DFT results

| formula | symmetry | system | theory | result |
|---|---|---|---|---|
| Tl2HgSnTe4 | I-42m | - | HSE06 hybrid DFT | net magnetization 0.00 μ_B/atom |
| Cu16CdFe7Sn8Se32 | I-42m | - | r2SCAN meta-GGA | net magnetization 0.00 μ_B/atom |
| LiBaYTe3 | Cmcm | - | the study of doping limits (r²SCAN+rVV10, against HSE06's band edges) | n-type pinning energy below the CBM -0.82 eV; Fermi-level limit for hole doping, measured upward from the top of the valence band -0.08 eV; max(n-type doping limit below CBM, p-type doping limit above VBM) -0.08 eV |
| ZrWSi | Pnma | - | GGA-PBEsol | surface energy of the most stable facet and termination 2.34 J/m^2; work function of the most stable termination of the lowest-energy surface 3.85 eV |
| Ca3Al2O6 | R3c | - | r2SCAN meta-GGA | bulk modulus B_0 104 GPa |
| Mo2C | Pbcn | interstitial Li | r2SCAN meta-GGA | binding energy of a single interstitial Li atom -2.91 eV; insertion voltage V_ins (one Li atom added) -2.91 V; volume change on inserting one Li atom 7.7 Å^3; total magnetic moment of the cell with one extra Li atom relative to the pristine cell 0.00 Bohr magnetons |
| Y3In5O12 | Ia-3d | - | HSE06 hybrid DFT | calculated electronic band gap 3.51 eV |
| Zr5N4 | I4/m | - | r2SCAN meta-GGA | crystal density 7.02 g/cm^3; cohesive energy E_c 7.05 eV per atom; DOS at E_F 0.514 per eV per atom |
| spinel CdV2O4 | - | (100) surface | r2SCAN meta-GGA | surface energy per unit area 1.21 J/m^2 |
| Sr2SeBr2 | P-3m1 | - | HSE06+D3 | net magnetization 0.00 μ_B/atom |
| ordered Mg0.75Zn0.25O | Pm-3m | substitutional Sb on the Zn site | the study of a defect in HSE06 (with r²SCAN's lattice and size correction) | deepest defect level from the nearest band edge (HSE06) 1.70 eV |
| ordered Cd0.5Zn0.5SiAs2 | I-4 | start: r²SCAN | G0W0 from r²SCAN | minimum direct G0W0 band gap (r2SCAN starting point) 1.79 eV; ΔE_g (direct minus fundamental, G0W0 from r²SCAN) 0.00 eV |